Crystal  Space group  System  Functional  Remark  Initial-state contribution to the Si 2p XPS binding-energy shift from the pristine crystal, averaged over 11 atoms 3.1 Å from the defect centre [eV]
4H-SiC  P63mc  Pd on Si's site, 4H polytype, charge +2, on the Si site with 4 C at 1.89 to 1.90 Å  DFT-r2SCAN  such values missed their lab check; the frozen core may make Si's shifts 10 to 20% too large  0.78